## bond scission of adsorbed CHCCHCCH that gives CHCCHCC* and H* on ruthenium (0001)
harmonic transition-state theory on r2SCAN+rVV10//rev-vdW-DF2 results
remark: the same calculation in rev-vdW-DF2 missed its lab check on barriers
log10 k$_f$(200 °C) in s⁻¹: 5.3
log10 k$_f$(300 °C) in s⁻¹: 6.7
log10 k$_f$(400 °C) in s⁻¹: 7.7
log10 k$_b$ (s⁻¹ per site, unit coverages) at 300 °C: 6.0

## HCOOH* + Cl* -> HCOO* + HCl* on Mo (321)
harmonic transition-state theory on optB88-vdW//rev-vdW-DF2 results
remark: the same calculation in rev-vdW-DF2 missed its lab check on barriers
200 °C forward rate constant per site at unit coverages, log10(k/s⁻¹): -1.3
300 °C forward rate constant per site at unit coverages, log10(k/s⁻¹): 1.2
400 °C forward rate constant per site at unit coverages, log10(k/s⁻¹): 3.0
log10 k$_b$ (s⁻¹ per site, unit coverages) at 300 °C: 11.0